Computed values

We ran LAK on r²SCAN geometries on an O atom (bonded to 3 In and 1 Zn; 3.72 Å from the defect) at interstitial H (charge -1; as a hydroxyl; nearest metals Zn at 2.4 Å, Zn at 2.4 Å, Zn at 2.5 Å, In at 2.5 Å and In at 3.1 Å) in amorphous InZnO_x (In/Zn = 5/1) (remark: such values missed their lab check; a learned potential made the glass; metals trap two of the electrons, and in HSE06 such forms are almost never as stable as charge +1; includes a lasting rearrangement of the glass) and found that its quadrupole coupling C_Q of ¹⁷O is 1.91 MHz.
When an O atom (bonded to 1 In and 2 Ga at 1.83 to 2.19 Å) in amorphous InGaO_x (In/Ga = 1/5) (pristine structure from quench run 6) is calculated with r²SCAN (remark: such values missed their lab check; a learned potential made the glass), the quadrupole coupling C_Q of ¹⁷O is 5.87 MHz and the field-gradient asymmetry η is 0.26.
When an O atom (bonded to 3 Ga; 3.51 Å from the defect) at interstitial H (charge -1; as a hydroxyl; nearest metals Ga at 2.4 Å, In at 2.6 Å, Ga at 2.7 Å, Ga at 2.8 Å and Ga at 3.1 Å) in amorphous InGaO_x (In/Ga = 1/2) is calculated with r²SCAN (remark: such values missed their lab check; a learned potential made the glass; metals trap two of the electrons, and in HSE06 such forms are almost never as stable as charge +1; includes a lasting rearrangement of the glass), the quadrupole coupling C_Q of ¹⁷O is 5.77 MHz and the field-gradient asymmetry η is 0.40.
We ran r²SCAN on an O atom (bonded to 4 In; 3.05 Å from the defect) at an O vacancy with one H 2.3 Å away (charge -1; as H on metal; the missing O was bonded to 3 In; the metals nearest to the vacant site are In at 1.3 Å, In at 2.0 Å, In at 2.5 Å, In at 3.7 Å and In at 3.8 Å) in amorphous InGaO_x (In/Ga = 3/1) (remark: such values missed their lab check; a learned potential made the glass; the structure isn't a minimum in HSE06; it may ionize in a larger cell; metals trap two of the electrons, and in HSE06 such forms are almost never as stable as charge +1) and found that its quadrupole coupling C_Q of ¹⁷O is 2.75 MHz and its field-gradient asymmetry η is 0.10.
When an O atom (bonded to 2 In and 1 Ga; 3.00 Å from the defect) at an O vacancy (charge +2; the missing O was bonded to 3 In and 1 Ga; nearest metals In at 2.3 Å, In at 2.4 Å, Ga at 2.4 Å, In at 2.5 Å and Ga at 3.7 Å) in amorphous In-Ga-Zn oxide (In:Ga:Zn = 3:2:1) is calculated with LAK on r²SCAN geometries (remark: such values missed their lab check; a learned potential made the glass), the quadrupole coupling C_Q of ¹⁷O is 4.81 MHz.
We ran HSE06 on r²SCAN geometries on an O atom (bonded to 2 In and 1 Ga; 2.55 Å from the defect) at an O vacancy (charge +2; the missing O was bonded to 1 In and 2 Ga; nearest metals In at 2.2 Å, Ga at 2.4 Å, Ga at 2.8 Å, In at 2.9 Å and In at 3.4 Å) in amorphous InGaO_x (In/Ga = 1/1) (remark: such values missed their lab check; a learned potential made the glass; includes a lasting rearrangement of the glass) and found that its quadrupole coupling C_Q of ¹⁷O is 5.66 MHz.
When an O atom (bonded to 2 In and 1 Ga; 3.26 Å from the defect) at an O vacancy (charge 0; the missing O was bonded to 1 In, 1 Ga and 2 Zn; nearest metals In at 1.5 Å, Zn at 1.8 Å, Ga at 2.0 Å, Zn at 2.5 Å and Ga at 3.6 Å) in amorphous 1:3:2 indium-gallium-zinc oxide is calculated with LAK on r²SCAN geometries (remark: such values missed their lab check; a learned potential made the glass), the quadrupole coupling C_Q of ¹⁷O is 4.59 MHz.
We ran r²SCAN on an O atom (bonded to 4 Zn; 3.82 Å from the defect) at interstitial H (charge -1; as a hydroxyl; nearest metals Zn at 2.3 Å, Zn at 2.5 Å, Zn at 2.5 Å, Zn at 2.5 Å and In at 2.8 Å) in amorphous InZnO_x (In/Zn = 1/5) (remark: such values missed their lab check; a learned potential made the glass; it may ionize in a larger cell; metals trap two of the electrons, and in HSE06 such forms are almost never as stable as charge +1; includes a lasting rearrangement of the glass) and found that its quadrupole coupling C_Q of ¹⁷O is -2.01 MHz and its field-gradient asymmetry η is 0.80.
When an O atom (bonded to 3 In and 1 Zn; 3.41 Å from the defect) at two interstitial H from a split H2 (charge 0; as one H on metal and a hydroxyl; the metals nearest to either H are Zn at 1.6 Å, Zn at 1.9 Å, Ga at 2.3 Å, Zn at 2.5 Å and In at 2.7 Å) in amorphous In-Ga-Zn oxide (In:Ga:Zn = 3:1:2) is calculated with HSE06 on r²SCAN geometries (remark: such values missed their lab check; a learned potential made the glass; includes a lasting rearrangement of the glass), the quadrupole coupling C_Q of ¹⁷O is 2.61 MHz.
We ran LAK on r²SCAN geometries on an O atom (bonded to 1 In and 2 Ga; 3.28 Å from the defect) at an O vacancy holding one H (charge -1; as H on metal; the missing O was bonded to 2 In, 1 Ga and 1 Zn; nearest metals Zn at 2.0 Å, Ga at 2.1 Å, In at 2.3 Å, In at 2.5 Å and In at 3.2 Å) in amorphous In-Ga-Zn oxide (In:Ga:Zn = 3:1:1) (remark: such values missed their lab check; a learned potential made the glass; it may ionize in a larger cell; metals trap two of the electrons, and in HSE06 such forms are almost never as stable as charge +1) and found that its quadrupole coupling C_Q of ¹⁷O is 4.88 MHz.
When an O atom (bonded to 2 Ga and 1 Zn; to 2 Ga and 2 Zn without the defect; 3.29 Å from the defect) at an O vacancy (charge 0; the missing O was bonded to 1 In and 3 Zn; nearest metals Zn at 1.5 Å, In at 1.9 Å, Zn at 2.3 Å, Zn at 2.5 Å and Zn at 3.7 Å) in amorphous In-Ga-Zn oxide (In:Ga:Zn = 2:1:2) is calculated with r²SCAN (remark: such values missed their lab check; a learned potential made the glass), the quadrupole coupling C_Q of ¹⁷O is 4.40 MHz and the field-gradient asymmetry η is 0.83.
We ran HSE06 on r²SCAN geometries on an O atom (bonded to 2 Ga and 1 Zn; 3.57 Å from the defect) at interstitial H (charge -1; as a hydroxyl; nearest metals Ga at 2.5 Å, Ga at 2.5 Å, Ga at 2.6 Å, Ga at 3.0 Å and Ga at 3.1 Å) in amorphous GaZnO_x (Ga/Zn = 2/1) (remark: such values missed their lab check; a learned potential made the glass; metals trap two of the electrons; includes a lasting rearrangement of the glass) and found that its quadrupole coupling C_Q of ¹⁷O is 5.57 MHz.